Simulation summary

With r2SCAN, we obtain for a (103)-oriented URh₂Ge₂ surface [#139] (terminated by Rh over Ge) an out-of-plane displacement of outer rhodium atoms (positive away from the slab centre) of -0.68 Å.
Calculations on a (100)-oriented In₂W₃O₁₂ surface [#60] (terminated by O over O and WO) with r2SCAN yield an out-of-plane displacement of outer oxygen atoms (positive away from the slab centre) of -0.19 Å.
Calculations on a (0001)-oriented Y₃Zr₂N₄ surface [#164] (terminated by Y over N and Zr) with r2SCAN+rVV10 yield an out-of-plane displacement of outer yttrium atoms (positive away from the slab centre) of -0.02 Å.
Calculations on a (101)-oriented ZrGa surface [#141] (terminated by Ga over Zr and Ga) with r2SCAN yield an out-of-plane displacement of outer gallium atoms (positive away from the slab centre) of -0.26 Å.
With r2SCAN, we obtain for a (121)-oriented MnAu₄ surface [#87] (terminated by MnAu₄ over MnAu₄) an out-of-plane displacement of outer gold atoms (positive away from the slab centre) of 0.04 Å and an out-of-plane displacement of outer manganese atoms (positive away from the slab centre) of -0.08 Å.
Calculations on a (112̄0)-oriented Gd₃CuSiS₇ surface [#173] (terminated by Gd (out of GdS) over Gd, S (out of GdS) and S) with r2SCAN yield an out-of-plane displacement of outer gadolinium atoms (positive away from the slab centre) of -0.60 Å.
Calculations on a (110)-oriented β-BeO surface (terminated by half a layer of Be₂O₂ over Be) with r2SCAN yield an out-of-plane displacement of outer beryllium atoms (positive away from the slab centre) of -0.31 Å and an out-of-plane displacement of outer oxygen atoms (positive away from the slab centre) of -0.12 Å.
With r2SCAN, we obtain for the (100) surface of Ba(BF4)2 [C2/m] (ending in F over B) an out-of-plane displacement of outer fluorine atoms (positive away from the slab centre) of -0.02 Å.
With r2SCAN, we obtain for the (100) surface of AgPdZr2F11 [C2/m] (ending in F over F and 2 F) an out-of-plane displacement of outer fluorine atoms (positive away from the slab centre) of -0.09 Å.
Calculations on a (111)-oriented Ni₈N surface [#225] (terminated by half a layer of N over 4 Ni) with r2SCAN yield an out-of-plane displacement of outer nitrogen atoms (positive away from the slab centre) of -0.18 Å.
With r2SCAN+rVV10, we obtain for a (001)-oriented Ca₂Bi surface [#139] (terminated by Ca over Bi) an out-of-plane displacement of outer calcium atoms (positive away from the slab centre) of -0.11 Å.
With r2SCAN+rVV10, we obtain for the (10-1) surface of BaGa2As2 [P21/c] (ending in Ga over BaGaAs2) an out-of-plane displacement of outer gallium atoms (positive away from the slab centre) of -0.57 Å.
Calculations on a (101̄)-oriented double perovskite Ca₂FeOsO₆ surface [#14] (terminated by half a layer of O over half a layer of O, O, Ca₂FeOs, O, 2 O, 2 O and O) with r2SCAN+U yield an out-of-plane displacement of outer oxygen atoms (positive away from the slab centre) of -0.17 Å.
Calculations on a (001)-oriented Hf(SeO₃)₂ surface [#14] (terminated by Se (out of SeO) over O, O (out of SeO) and O) with r2SCAN yield an out-of-plane displacement of outer selenium atoms (positive away from the slab centre) of -0.23 Å.
Calculations on a (001)-oriented ZrCrSi surface [#62] (terminated by Zr over Si) with r2SCAN yield an out-of-plane displacement of outer zirconium atoms (positive away from the slab centre) of -0.10 Å.
With r2SCAN, we obtain for a (001)-oriented Pr₃NS₃ surface [#62] (terminated by S over S, Pr, Pr, Pr, NS, NS, Pr, Pr, Pr, S, S, S, S and 2 Pr) an out-of-plane displacement of outer sulfur atoms (positive away from the slab centre) of -0.13 Å.